Computed values

crystal, symmetry, method, remark, result
β-HfNBr, -, r2SCAN + SOC, -, undoped carriers of each sign (900 K) 3.9e+14 per cm³
monoclinic AsS2, #4, HSE06 + SOC, -, undoped carriers of each sign (900 K) 3.7e+14 per cm³
CuCd2GaSe4, I-42m, HSE06 + SOC, -, undoped carriers of each sign (900 K) 9.6e+15 per cm³
orthorhombic Sc4O4Se3, #38, HSE06 + SOC, -, undoped carriers of each sign (600 K) 1.6e+14 per cm³
Al2Se5, C2/m, HSE06 + SOC, -, undoped carriers of each sign (900 K) 5.5e+14 per cm³
3R-CaGe2, #166, HSE06 + SOC, -, undoped carriers of each sign (300 K) 3.9e+20 per cm³; undoped carriers of each sign (600 K) 4.1e+20 per cm³; undoped carriers of each sign (900 K) 4.4e+20 per cm³
hexagonal Al2AuCuO4, #187, r2SCAN + SOC, "The undoped crystal's own electrons and holes change the coefficient by 10 μV/K or more up to 10¹⁸ per cm³ at 900 K, and the second set's often at heavier doping and lower temperature too. Those values hang on the gap, and on giving electrons and holes the same relaxation time. r2SCAN usually makes a gap too narrow. HSE06 gives these bands a gap of 2.11 eV", undoped carriers of each sign (600 K) 6.1e+14 per cm³
PrPt2, Fd-3m, HSE06, -, undoped carriers of each sign (300 K) 1.4e+21 per cm³; undoped carriers of each sign (600 K) 1.4e+21 per cm³; undoped carriers of each sign (900 K) 1.6e+21 per cm³
monoclinic GeNb2O6, #15, r2SCAN + SOC, -, undoped carriers of each sign (900 K) 1.6e+15 per cm³
monoclinic Mg2Ba2Sb3, #12, HSE06 + SOC, -, undoped carriers of each sign (300 K) 6.4e+13 per cm³
GaGeS, R-3m, HSE06 + SOC, -, undoped carriers of each sign (300 K) 1.4e+13 per cm³
2H-MoSe2, -, HSE06 + SOC, -, undoped carriers of each sign (600 K) 1.9e+14 per cm³